Within r2SCAN+U, Cu2NiTi3(PO4)6 (P1) is found to have an effective mass of electrons at an angle of 13° to the crystallographic a axis of 4.7 m_e and an electron effective mass at 18° from [110] of 14 m_e. Within r2SCAN+U, NiSeO2 (P1) is found to have an electron effective mass at 7° from [101] of 3.7 m_e, a m$_e$* at 21° from the (010) plane normal of 6.7 m_e and an electron effective mass at 28° from [10$\bar{1}$] of 15 m_e. Within r²SCAN, columbite copper niobate is found to have a m$_e$*[010] of 4.5 m_e, an electron m* (∥ c) of 4.7 m_e and an electron m* (∥ a) of 24 m_e. Within r²SCAN, Li4RhOsO6 (C2) is found to have an electron m* (∥ a) of 2.3 m_e and a m$_e$*[010] of 2.4 m_e. TlBiSeS (R3m) was studied in r2SCAN+rVV10, where its in-plane (ab) electron effective mass equals 0.16 m_e and its electron m* (∥ c) equals 0.21 m_e. MgMn$_8$Si$_{10}$O$_{30}$ (P1) was studied in r2SCAN+U, where its effective mass of electrons at an angle of 12° to the crystallographic a axis equals 9.1 m_e and its electron effective mass at 17° from the b axis equals 12 m_e. Within r2SCAN+rVV10, CaAl2Te4 (I422) is found to have an in-plane (ab) electron effective mass of 0.32 m_e and an electron m* (∥ c) of 0.27 m_e. C$_{23}$H$_{40}$N$_2$O$_5$ (P1) was studied in r2SCAN+rVV10, where its electron m* (∥ a) equals 7.7 m_e.